First-principles data

Formula, System, Theory, Remark, Layer-resolved density of states at E_F for cation layer 1 [per eV per cation], Layer-resolved density of states at E_F for cation layer 2 [per eV per cation], Layer-resolved density of states at E_F for cation layer 3 [per eV per cation], Layer-resolved density of states at E_F for cation layer 4 [per eV per cation], Layer-resolved density of states at E_F for cation layer 5 [per eV per cation], Layer-resolved density of states at E_F for cation layer 6 [per eV per cation]
a shorted capacitor of polar (Pca21) Hf0.5Zr0.5O2 (001) between Ti-ended TiN(111) electrodes, "8 cation planes thick, ordered alloy, rock-salt TiN strained to fit the film, abrupt single-domain model, polarization counted from cubic fluorite, polarized from bottom to top, with one O vacancy between cation planes 6 and 7 from the bottom, on a site that is threefold in the bulk, one per 79 Å², neutral cell, planes counted from the interface that the polarization points away from", r2SCAN+rVV10, not checked against measurements; the film became distorted at an interface, 0.23, 0.013, 0.0019, 0.00093, 0.0090, 0.039
wurtzite AlN(0001) slab between two IrAl(110) contacts held at equal potential, "8 cation planes thick, CsCl-type IrAl strained to fit the film, abrupt single-domain model, planes counted from the interface that the polarization points away from", r2SCAN+rVV10, not checked against measurements; the electrode is strained by up to 5.8%, 0.0043, 0.00053, 5e-05, 1e-05, 3.4e-05, 0.00028